Crystal; System; Functional; Remark; Deformation energy of the substrate [eV]; Molecular deformation energy on adsorption [eV]; Interaction energy between the deformed adsorbate and the deformed surface [eV]; E_ads,nl (nonlocal dispersion part of the adsorption energy) [eV]
SiMe3(NEt2) adsorbed on amorphous HfO2 with 6.7 OH per nm²; coverage 0.84 per nm², intact; r²SCAN+rVV10; one small patch, and a learned potential made the glass; 0.07; 0.11; -1.28; -0.60
Ta(NMe2)5 adsorbed on amorphous Al2O3 with 7.2 F per nm²; coverage 0.45 per nm², intact; r²SCAN+rVV10; "partly dissociated, with a bond stretched by over 18%; one small patch, and a learned potential made the glass; the surface is metastable, as it has a lower form; a bond of the surface opens"; 2.09; 1.58; -5.80; -0.79
MeCHO adsorbed on α-cristobalite SiO2(101) with 4.9 single silanols per nm²; coverage 0.61 per nm², intact; r²SCAN+rVV10; at best metastable, as a reacted form is lower in r2SCAN+rVV10; 0.25; 0.02; -1.01; -0.16
HNEt2 adsorbed on Si(100)-(2×1), with one Cl on each dimer atom; coverage 0.85 per nm², intact; r²SCAN+rVV10; -; 0.01; 0.00; -0.37; -0.24